Q: What does r2SCAN+U give for PdTiO₂ [P2₁/m]?
A: The calculated electronic band gap is 0.00 eV.

Q: What does DFT (r2SCAN) give for LaGa₃O₆ [Pna2₁]?
A: The mass per unit volume is 5.41 g cm⁻³, the signed distance to the hull of all other phases (positive above) is 70 meV atom⁻¹ and the atomization energy per atom is 5.41 eV atom⁻¹.